Computed values

Ra3AsAt2I (Pmmm) / r²SCAN / density 5.95 g/cm³
Sr<sub>2</sub>Mn<sub>2</sub>O<sub>5</sub> (Pbam) / r²SCAN / density 5.40 g/cm³ / energy above competing phases -26 meV/atom / cohesive energy 5.32 eV/atom